When BaSrTl4O4 [P2/m] is calculated with LDA (remark: doubtful: it includes the strain energy of another functional's geometry), the SrTl2O2–BaTl2O2 mixing energy (R-3m endmembers as reference) is 7.358 meV/atom.